Simulation summary

formula; space group; system; method; remark; result
ordered W0.5Mo0.5Se0.5Te1.5; Pmn21; two-dimensional structure, N = 2 layers; r2SCAN+rVV10; -; harmonic average of the effective mass of holes over crystal directions 0.553 m0
MgCdSSe; Cm; -; r2SCAN; -; harmonic average of the effective mass of holes over crystal directions 0.521 m0
SrV2O6; C2/m; -; PBEsol; -; "harmonic average of the effective mass of holes over crystal directions 1.500 m0; GH 44.15 GPa; aggregate Young's modulus Y (VRH) 109.2 GPa; Hill-averaged Poisson ratio 0.237; longitudinal wave velocity of the polycrystalline aggregate 5.590 km/s"
Cs-Rb-Au-Bi compound Cs3Rb2AuBi2; R-3m; -; optB88-vdW; doubtful; harmonic average of the effective mass of holes over crystal directions 0.893 m0
La4Cs4SeS3Te4; R3m; -; PBEsol; -; "harmonic average of the effective mass of holes over crystal directions 0.575 m0; GH 17.28 GPa; aggregate Young's modulus Y (VRH) 43.92 GPa; elastic constant C11 56.83 GPa; elastic constant C12 18.49 GPa; elastic constant C13 20.59 GPa"
MgGa2SnN4 (magnesium gallium tin nitride); Pmm2; -; PBEsol; doubtful; harmonic average of the effective mass of holes over crystal directions 1.208 m0
Cl2 F1 Rb1; P4/mmm; -; r2SCAN; doubtful; harmonic average of the effective mass of holes over crystal directions 2.372 m0
LiCN4H2O; P-1; two-dimensional structure, 1 monolayer; PBEsol+D3; doubtful; harmonic average of the effective mass of holes over crystal directions 8.579 m0